Calculated properties

crystal & symmetry & system & theory & formation energy [eV] \\
\hline
Ca6As3O2 & I4/mmm, No. 139 & V_As^{0} (8-fold site), relative to the pure elements, supercell of 33 atoms & PET-OMat-S (machine-learned potential) & 1.08 \\